Within r²SCAN shifted to the HSE06 gap, KCu3Se2 (space group C2/m) is found to have a static refractive index n(0) of 2.79, an optical permittivity ε_opt of 7.81, a n(589 nm) of 3.19, a long-wavelength birefringence of 0.125, a 589 nm birefringence of 0.226 and a photon energy at which the direct absorption coefficient reaches 1 μm⁻¹ of 1.13 eV.
Na2InAlS4 (space group I-4) was studied in r²SCAN+rVV10 shifted to the HSE06 gap, where its static refractive index n(0) equals 2.05, its optical permittivity ε_opt equals 4.21, its n(589 nm) equals 2.13, its long-wavelength birefringence equals 0.048, its 589 nm birefringence equals 0.047 and its Abbe number (νd) equals 19.
Within r²SCAN shifted to the HSE06 gap, LiCmSe2 (space group I4_1/amd) is found to have a static refractive index n(0) of 2.57, an optical permittivity ε_opt of 6.61, a n(589 nm) of 2.81, a long-wavelength birefringence of 0.041, a 589 nm birefringence of 0.064 and a photon energy at which the direct absorption coefficient reaches 1 μm⁻¹ of 2.83 eV.
Within r²SCAN+rVV10 shifted to the HSE06 gap, C7H5KOS (potassium thiobenzoate) (space group C2/c) is found to have a static refractive index n(0) of 1.83, an optical permittivity ε_opt of 3.35, a n(589 nm) of 1.89, a long-wavelength birefringence of 0.243, a 589 nm birefringence of 0.284 and an Abbe number (νd) of 17.
BaRuO4Br (space group C2/m) was studied in r²SCAN shifted to the HSE06 gap, where its static refractive index n(0) equals 2.12, its optical permittivity ε_opt equals 4.50, its n(589 nm) equals 1.83, its long-wavelength birefringence equals 0.110, its 589 nm birefringence equals 0.371 and its photon energy at which the direct absorption coefficient reaches 1 μm⁻¹ equals 0.99 eV.
Within r²SCAN shifted to the HSE06 gap + SOC, PbF2 (space group Fm-3m) is found to have a static refractive index n(0) of 1.83, an optical permittivity ε_opt of 3.36, a n(589 nm) of 1.87, an Abbe number (νd) of 30, a photon energy at which the direct absorption coefficient reaches 1 μm⁻¹ of 5.45 eV and a calculated absorption edge offset above Eg of 0.13 eV. Experimentally, PbF2 (Fm-3m) has a refractive index of 1.767 (CaF2 type, at 589 nm) and an electronic permittivity of 2.9 (fluorite, approximate value).
K3Mo(PO4)2 (space group P-3m1) was studied in r²SCAN+U shifted to the HSE06 gap, where its static refractive index n(0) equals 1.72, its optical permittivity ε_opt equals 2.96, its n(589 nm) equals 1.75, its long-wavelength birefringence equals 0.007, its 589 nm birefringence equals 0.011 and its Abbe number (νd) equals 37.
Sr3TiNb4O15 (space group Pc) was studied in r²SCAN shifted to the HSE06 gap, where its static refractive index n(0) equals 2.14, its optical permittivity ε_opt equals 4.59, its n(589 nm) equals 2.21, its long-wavelength birefringence equals 0.073, its 589 nm birefringence equals 0.089 and its Abbe number (νd) equals 23.